{"compound": "model Cu native oxide (Cu₂O(100), [μ-OH] = 5.6 nm⁻²) vs. model SiOCH (methylated a-SiO₂, [Si-CH₃] = 2.8 nm⁻², [OH] = 1.4 nm⁻²)", "system": "initial uptake of bis(ethylcyclopentadienyl)ruthenium after the inhibitor butylphosphonic acid (100 Pa; a layer with a one-molecule gap in each cell wherever it stays, which leaves SiOCH with none), precursor supplied at 10 Pa", "method": "transition-state theory on rev-vdW-DF2//r²SCAN+rVV10 (no better than guessing on published processes)", "remark": "this method missed its lab check on sticking probabilities; first steps on ideal surfaces, not a film's selectivity; one patch of a glass that a learned potential made; the slab may have a lower form; this approach missed its lab check on selectivity; uptake on SiOCH may be too high; uptake on oxidised Cu is rough", "log10(rate on oxidised Cu / rate on SiOCH) at 250 °C": -14.3, "log10(rate on oxidised Cu / rate on SiOCH) at 350 °C": -12.5}